{"formula": "uncovered monoclinic HfO2 (001)", "case": "etch step *Hf + *OH + HBr(g) → *Hf-Br + H2O(g) (HBr turning OH into H2O; once the site has reacted with 1 HBr), cell area 1.06 nm²", "xc": "r2SCAN+rVV10", "remark": "the reference surface relaxed to a lower form; the surface is metastable, as it has a lower form", "length of the newly formed Hf-Br bond in the product [Å]": 2.54}